First-principles data

* Sr4GeN4 (C2/c): the study of doping limits (r2SCAN, against HSE06's band edges) n-type doping limit below the conduction-band bottom -0.44 eV, p-type doping limit above the valence-band top 0.59 eV
* La1 Nd1 Se3 (Pnma, No. 62): r2SCAN+rVV10 volume 27.4 Å³ per atom
* Ruddlesden-Popper K3Zn2F7: HSE06 computed least direct gap 8.09 eV
* La1 O1 Sn1 (P4/nmm, No. 129): HSE06 density 6.50 g/cm³, energy above competing phases -47 meV/atom
* In4 Se8 Sn1 (R3m, No. 160), start: HSE06: G0W0@HSE06 least direct gap by G0W0 from HSE06 0.90 eV, excess of the least direct gap over the band gap by G0W0 from HSE06 0.12 eV
* tsumgallite (gallium oxyhydroxide): r2SCAN+rVV10 bulk modulus 148 GPa
* Au1 Ge2 Zr1(111) surface (P4/mmm, No. 123): r2SCAN+rVV10 surface energy 0.96 J/m²
* ZnGa(HPO4)(PO4)·2H2O (P2_1, No. 4), non-spin-polarized: r2SCAN+rVV10 energy of formation -1.81 eV per atom
* Cd1 Cs1 Nd1 Te3 (Cmcm, No. 63): HSE06 (remark: 4f levels left out) computed least direct gap 2.23 eV, computed band gap with spin-orbit coupling 1.91 eV
* Bi1 Ni2 Te1 (P-6m2, No. 187): r2SCAN+rVV10 volume 18.5 Å³ per atom
* orthorhombic BiSbSe3(100) surface: r2SCAN+D4 surface energy 0.19 J/m²
* AgGaCr4S8 (F-43m): r2SCAN bulk modulus 91 GPa
* C3 N2 Zr5 (R-3m, No. 166): r2SCAN shear modulus 182 GPa, Young's modulus 436 GPa
* Ho2Ir2Zn (Immm): r2SCAN (remark: 4f moments left out) net moment 0.00 μB per atom
* carbon dioxide (P4_2/mnm, No. 136): r2SCAN+rVV10 density 1.81 g/cm³, energy above competing phases 9 meV/atom, cohesive energy 5.84 eV/atom [experimental value: CO2 (solid, Pa-3): density = 1.6 g/cm³]
* Hf2AuSb3 (P-4m2): r2SCAN (remark: with spin-orbit coupling) energy above competing phases 37 meV/atom
* stannite Ag2CdGeSe4 (I-42m, No. 121): r2SCAN shear modulus 14 GPa, Young's modulus 39 GPa
* Ba4 O3 (R-3m, No. 166), neutral Vac(O) defect, oxygen chemical potential at its upper limit: r2SCAN+rVV10 defect formation energy 6.16 eV
* Fe2 Sc6 Tl1 (Immm, No. 71): r2SCAN energy of formation -0.14 eV per atom
* B10 Ba2 O17 (P-1, No. 2): HSE06 computed least direct gap 7.72 eV
* half-Heusler ZrCoBi: r2SCAN net moment 0.00 μB per atom
* Ta4AlC3 (P63/mmc), (10-10) surface: r2SCAN (remark: on (10−10), with the saddle 0.08 eV below the gas) barrier to splitting gaseous NH3 in r2SCAN 0.00 eV
* Ag2 Hg1 Se4 Si1 (I-42m, No. 121): r2SCAN+rVV10 volume 25.4 Å³ per atom
* C5 Mo1 Zr4 (R3m, No. 160), non-spin-polarized: r2SCAN volume 12.5 Å³ per atom